Simulation summary

Within DFT-r2SCAN, D019 MoIr$_3$ is found to have a crystal density of 19.42 g/cm³, an E$_{compound}$ − E$_{competing}$ phases of -68 meV/atom, a cohesive energy of 7.11 eV per atom and a DOS(E$_F$) of 0.53 per eV per atom.

Sc$_2$RuAu in Fm$\bar{3}$m, #225 was studied in r²SCAN+rVV10, where its crystal density equals 9.21 g/cm³, its E$_{compound}$ − E$_{competing}$ phases equals 83 meV/atom, its cohesive energy equals 5.44 eV per atom and its DOS(E$_F$) equals 0.53 per eV per atom.

1T-ZrS$_2$ was studied in optB86b-vdW, where its crystal density equals 3.83 g/cm³ and its E$_{compound}$ − E$_{competing}$ phases equals -40 meV/atom. When it is measured, the density is 3.87 g/cm³ (C6 (CdI2 type), 298 K).

Within r²SCAN+rVV10, Sc$_6$Mg$_2$C in Fm$\bar{3}$m, #225 is found to have a crystal density of 2.80 g/cm³, an E$_{compound}$ − E$_{competing}$ phases of 2 meV/atom, a cohesive energy of 4.30 eV per atom and a DOS(E$_F$) of 0.89 per eV per atom.

SrSi$_7$P$_{10}$ in P1, #1 was studied in DFT-r2SCAN, where its crystal density equals 2.69 g/cm³, its E$_{compound}$ − E$_{competing}$ phases equals -5 meV/atom and its cohesive energy equals 4.14 eV per atom.

L21 Rh$_2$CuSn was studied in DFT-r2SCAN, where its crystal density equals 11.06 g/cm³, its E$_{compound}$ − E$_{competing}$ phases equals -88 meV/atom, its cohesive energy equals 4.88 eV per atom and its DOS(E$_F$) equals 0.39 per eV per atom.

Rh$_4$Zn$_3$Al in I4/mmm, #139 was studied in DFT-r2SCAN, where its crystal density equals 9.95 g/cm³, its E$_{compound}$ − E$_{competing}$ phases equals 0 meV/atom, its cohesive energy equals 4.38 eV per atom and its DOS(E$_F$) equals 0.38 per eV per atom.

CaTh$_{31}$ in Pm$\bar{3}$m, #221 was studied in DFT-PBEsol, where its crystal density equals 12.34 g/cm³, its E$_{compound}$ − E$_{competing}$ phases equals 32 meV/atom and its DOS(E$_F$) equals 1.29 per eV per atom.

Within DFT-r2SCAN, Hf$_3$Ru$_4$In in R$\bar{3}$m, #166 is found to have a crystal density of 13.14 g/cm³, an E$_{compound}$ − E$_{competing}$ phases of 2 meV/atom, a cohesive energy of 6.55 eV per atom and a DOS(E$_F$) of 0.46 per eV per atom.

Within DFT-r2SCAN, KAg$_3$Mn(CN)$_6$ in P312, #149 is found to have a crystal density of 2.93 g/cm³, an E$_{compound}$ − E$_{competing}$ phases of 298 meV/atom and a cohesive energy of 4.99 eV per atom.

SrSiTeO$_6$ in P312, #149 was studied in DFT-r2SCAN, where its crystal density equals 4.88 g/cm³ and its cohesive energy equals 5.17 eV per atom.

Ti$_5$Nb in Cm, #8 was studied in DFT-PBEsol, where its crystal density equals 5.48 g/cm³, its E$_{compound}$ − E$_{competing}$ phases equals 54 meV/atom and its DOS(E$_F$) equals 1.16 per eV per atom.